Computed values

With r2SCAN meta-GGA, we obtain for Sr2IrO5 [Pna21] a theoretical energy band gap of 0.88 eV.